Calculations on Sr2PdCu in R3m with PET-MAD-S 1.6 (machine-learned potential) yield a lowest optical phonon at the zone centre (negative if imaginary) of 78.78 cm⁻¹.

Calculations on TiAuIn2 in P4/mmm with HSE12s+SOC yield a lowest optical phonon at the zone centre (negative if imaginary) of 58.63 cm⁻¹.

Calculations on GaInS2 in R3m with DFT-PBEsol yield a lowest optical phonon at the zone centre (negative if imaginary) of 44.13 cm⁻¹.

With DFT-PBEsol, we obtain for Ba2P in I4/mmm (fixed Ba2As cell) a lowest optical phonon at the zone centre (negative if imaginary) of -27.08 cm⁻¹.

With PET-OMat-S (machine-learned potential), we obtain for Rb2LiBi in Cmcm (-1% biaxial strain parallel to (001)) a lowest optical phonon at the zone centre (negative if imaginary) of 35.11 cm⁻¹.

With DFT-r2SCAN, we obtain for L21 NbFe2Al (-1% biaxial strain parallel to (110)) a lowest optical phonon at the zone centre (negative if imaginary) of 248.7 cm⁻¹.

Calculations on CsK2Bi in Fm-3m with PET-OMAD-S (machine-learned potential) yield a lowest optical phonon at the zone centre (negative if imaginary) of 43.38 cm⁻¹.

Calculations on Ga2Al3P3N2 in R3m with DFT-PBEsol yield a lowest optical phonon at the zone centre (negative if imaginary) of 65.57 cm⁻¹.

Calculations on ZrPd2Au in I4/mmm (under 5 GPa pressure) with PET-OMat-S (machine-learned potential) yield a lowest optical phonon at the zone centre (negative if imaginary) of 121.4 cm⁻¹.

With DFT-r2SCAN, we obtain for RbTaSCl4 in C2 (+2% biaxial strain in the (010) plane, other dimensions held) a lowest optical phonon at the zone centre (negative if imaginary) of 36.99 cm⁻¹, a mean electronic relative permittivity of 3.110 and a long-wavelength refractive index (mean over directions) of 1.763.

With DFT-PBEsol, we obtain for CaMg3Se4 in Cm (-3.6% uniaxial strain along [010]) a lowest optical phonon at the zone centre (negative if imaginary) of 27.13 cm⁻¹, a mean electronic relative permittivity of 4.645 and a long-wavelength refractive index (mean over directions) of 2.155.

Calculations on NbIrSi in F-43m with DFT-HSE06 yield a lowest optical phonon at the zone centre (negative if imaginary) of 236.8 cm⁻¹.

With DFT-PBEsol, we obtain for beta-BaZrP2O8 a lowest optical phonon at the zone centre (negative if imaginary) of -45.47 cm⁻¹.

Calculations on BeZn2CdSe4 in P-42m with DFT-PBEsol yield a lowest optical phonon at the zone centre (negative if imaginary) of 55.29 cm⁻¹, a mean electronic relative permittivity of 7.154 and a long-wavelength refractive index (mean over directions) of 2.675.

Calculations on TiPtCuIn in F-43m with DFT-r2SCAN yield a lowest optical phonon at the zone centre (negative if imaginary) of 94.24 cm⁻¹.

Calculations on Ba2NbSnO6 in Fm-3m with MACE-MPA-0 (machine-learned potential) yield a lowest optical phonon at the zone centre (negative if imaginary) of 46.83 cm⁻¹.

Calculations on TiTe3 in P21/m (at 8 GPa) with DFT (LDA) yield a lowest optical phonon at the zone centre (negative if imaginary) of 45.33 cm⁻¹.

Calculations on Ti3Se5Te in P3m1 (fixed Zr3Se5Te cell) with r2SCAN+D3(BJ) yield a lowest optical phonon at the zone centre (negative if imaginary) of 14.04 cm⁻¹.

With DFT-r2SCAN, we obtain for chalcopyrite cadmium tin arsenide in I-42d (-0.5% biaxial strain parallel to (100)) a lowest optical phonon at the zone centre (negative if imaginary) of 43.71 cm⁻¹.

Calculations on Na2LiTlI4 in Cmmm (+0.5% biaxial strain parallel to (010)) with DFT-r2SCAN yield a lowest optical phonon at the zone centre (negative if imaginary) of 33.49 cm⁻¹, a mean electronic relative permittivity of 3.870 and a long-wavelength refractive index (mean over directions) of 1.967.

Calculations on Ta2WZrSe8 in P3m1 with r2SCAN+rVV10 yield a lowest optical phonon at the zone centre (negative if imaginary) of 11.93 cm⁻¹.

Calculations on V2S3 (vanadium sesquisulfide) in R-3c (under 4 GPa pressure) with DFT-r2SCAN yield a lowest optical phonon at the zone centre (negative if imaginary) of 127.0 cm⁻¹.

With PET-MAD-S 1.6 (machine-learned potential), we obtain for HgZn3SeTe3 in R3m (under 3 GPa pressure) a lowest optical phonon at the zone centre (negative if imaginary) of 19.68 cm⁻¹.

With DFT-PBEsol, we obtain for Nb2Mo3Al in R-3m a lowest optical phonon at the zone centre (negative if imaginary) of 139.7 cm⁻¹, a resistivity from phonons at 300 K (in the basal plane) of 16.60 μΩ cm, a resistivity from phonons at 300 K (along c) of 18.56 μΩ cm, an electron-phonon coupling constant λ of 0.272 and an electrons' mean free path at 300 K of 8.391 nm.